At the DD-PBE0 on HSE06 geometries level, the Co_Al defect in AlN (charge 0, spin 2, about Cs symmetry, nucleus: Al with 4 N at 1.88 to 1.90 Å, 3.12 Å from the atom with the most spin, mean of 2 alike) shows a quadrupole coupling eQVzz/h of ²⁷Al of 1.44 MHz and a net spin on the atom (in its Voronoi cell) of 0.008 electrons.
According to PBEsol on HSE06 geometries, the Ga_Al–F_O pair in alpha-Al2O3 (charge 0, spin 1/2, about C1 symmetry, nucleus: Al with 6 O at 1.82 to 1.99 Å, 3.62 Å from the atom with the most spin) (remark: this charge is never the stable one) has a quadrupole coupling eQVzz/h of ²⁷Al of -3.70 MHz and a net spin on the atom (in its Voronoi cell) of 0.004 electrons.